crystal, symmetry, case, functional, remark, surface formation energy [J/m²]
Ti4W, P21/m, "(010) surface, 4.6 Å film", r²SCAN, -, 2.14
PdNi5(10-10) slab, P-3m1, t_film = 8.8 Å, r2SCAN+rVV10, -, 2.39
LaNiGa(11-20) slab, P6_3/mmc, t_film = 8.5 Å, GGA-PBEsol, -, 1.26
ZrWMoN2(010) slab, Cc, t_film = 10.4 Å, vdW-DF-cx, doubtful: it includes the strain energy of another functional's geometry, 2.85
Ti5Ru4Al(110) slab, P4/mmm, t_film = 8.7 Å, HSE, doubtful: it includes the strain energy of another functional's geometry, 2.55
β-WB(100) slab, -, t_film = 6.3 Å, r2SCAN+rVV10, -, 4.20
Pb2CdSeTe2(11-20) slab, P3m1, t_film = 10.9 Å, GGA-PBEsol, -, 0.35
NbPdZn2, P4/mmm, "(110) surface, 8.1 Å film", rMS-RPBEl, doubtful: it includes the strain energy of another functional's geometry, 1.64
Sc4NS, C2/m, "(010) surface, 5.0 Å film", PET-OMat-S (machine-learned potential), -, 1.24
ZrTiPdIn(110) slab, P4mm, t_film = 8.5 Å, r²SCAN, -, 1.43
PbGeTeO6, P312, "(11-20) surface, 7.7 Å film", N12, doubtful: it includes the strain energy of another functional's geometry, 0.89
BaY4In5(101) slab, P4/mmm, t_film = 11.1 Å, SOGGA, doubtful: it includes the strain energy of another functional's geometry, 1.16
VNi3(100) slab, Pmmn, t_film = 6.1 Å, GGA-PBEsol, -, 2.53
BaSc2As2(100) slab, I4/mmm, t_film = 4.4 Å, r²SCAN, -, 0.78
HgSe(001) slab, Pmmn, t_film = 19.2 Å, r²SCAN, doubtful: it includes the strain energy of another functional's geometry, 0.28
Ba2Pt2Al(10-10) slab, R-3m, t_film = 6.3 Å, r²SCAN, doubtful: it includes the strain energy of another functional's geometry, 0.76
Fe2Co2PtNi(10-10) slab, P-3m1, t_film = 10.5 Å, WC, doubtful: it includes the strain energy of another functional's geometry, 2.44
beta-TaNO, P21/c, "(100) surface, 4.9 Å film", GGA-PBEsol, -, 1.24
La2Si2O7(110) slab, C2/m, t_film = 11.4 Å, HSE, -, 0.81
MgLaAg2(11-20) slab, P6_3/mmc, t_film = 9.6 Å, WC, doubtful: it includes the strain energy of another functional's geometry, 1.09
MnFe2Ni3(101) slab, P4/mmm, t_film = 7.2 Å, PET-OMat-S (machine-learned potential), -, 2.37
LaHS2(010) slab, P2_1/m, t_film = 13.2 Å, SevenNet-l3i5 (machine-learned potential), -, 0.44
Au4Si(110) slab, I-42m, t_film = 15.9 Å, PET-MAD-S 1.6 (machine-learned potential), -, 0.85
Pd5Ni2, I4/mmm, "(100) surface, 4.0 Å film", r2SCAN+SOC, doubtful: it includes the strain energy of another functional's geometry, 1.86